Calculated properties

With HSE, we obtain for rhombohedral BiKSTe (R3m) (R3m atomic arrangement with 50% mixed pairs) an E$_{rel}$ (reference: R3m ordering, 33% unlike pairs) of 20.30 meV atom⁻¹. Calculations on monoclinic BiKSSe (Cm) with r2SCAN-L (remark: doubtful: it includes the strain energy of another functional's geometry) yield an E$_{rel}$ (reference: R3m ordering, 33% unlike pairs) of 4.448 meV atom⁻¹.